Within r2SCAN+rVV10, a surface Hf atom (bonded to 6 O, and to N of the adsorbate; 0.9 Å below the adsorbate-free surface's top heavy atom) beside the adsorbed product of the step O-H* + O-Hf(NEtMe)3* → (O)2Hf(NEtMe)2* + HNEtMe (earlier: Hf(NEtMe)4 binds at O-H and loses NEtMe as HNEtMe) on hydroxylated monoclinic HfO2(001), with 7.6 bridging OH per nm² (coverage 0.95 per nm²) (remark: the product may have lower forms) is found to have a d_min(Hf–O) of 2.00 Å, a largest bonded Hf–O distance of 2.38 Å and a substrate–adsorbate bond distance d(Hf–N) of 2.35 Å.